DFT results

We ran r²SCAN shifted to the HSE06 gap on K3ScPu2O9 (#164) and found that its refractive index at long wavelengths is 2.22, its electronic permittivity is 4.93, its refractive index at 589 nm is 2.37, its birefringence at long wavelengths is 0.053, its birefringence at 589 nm is 0.084 and its onset of direct absorption at 1 per μm is 2.44 eV.